Computed values

formula & symmetry & method & remark & enthalpy of formation [eV per atom] & experiment \\
\hline
TaWTi2C4 & R3m, #160 & r²SCAN & - & -0.71 & - \\
Ra3SrSe4 & Cmmm, #65 & LDA & - & -1.95 & - \\
CdCN2 & C2/m & rVV10 & - & -0.01 & - \\
Sr4CdO5 & I4/mmm, #139 & r²SCAN+D4 & - & -2.66 & - \\
In7P4As3 & R3m, #160 & PET-OMAD-S (machine-learned potential) & - & -0.20 & - \\
MgP4 & P21/c & OFR2 & doubtful: it includes the strain energy of another functional's geometry & -0.35 & - \\
VAu3 & P4/mmm & HSE & not the ground state; doubtful & 0.05 & - \\
AlB2-type scandium diboride & - & RPA@r²SCAN & - & -0.88 & formation enthalpy = -307 kJ/mol (AlB2 type, solution calorimetry) \\
Ba2GaSi3 & Pmm2 & rev-vdW-DF2 & doubtful: it includes the strain energy of another functional's geometry & -0.45 & - \\
ZnNi2AuN & P4/mmm, #123 & LDA & doubtful: it includes the strain energy of another functional's geometry & -0.10 & - \\
YScLu4Ta2O14 & C2/m, #12 & GAM & - & -2.89 & - \\
hexagonal tantalum diboride & - & HSE & - & -0.73 & formation enthalpy = -209.3 kJ/mol (298 K) \\